amorphous InGaZnO₄, In atom (neighbours O at 2.06, 2.07, 2.17 and 2.21 Å; nearest metal In at 2.93 Å; 1.86 Å from the defect) with the most spin in its sphere at an O vacancy (charge +1; the missing O was bonded to 2 In and 1 Zn; nearest metals In at 1.9 Å, In at 1.9 Å, Zn at 2.9 Å, Zn at 3.4 Å and Ga at 3.6 Å) by DFT (r2SCAN) (remark: a learned potential made the glass; this form is never the stable one in HSE06) → spin-up minus spin-down s-electron count in the atomic PAW sphere 0.074 electrons, p-electron spin moment of the atom within its PAW sphere 0.077 electrons, d-orbital spin population in the atom's PAW sphere 0.015 electrons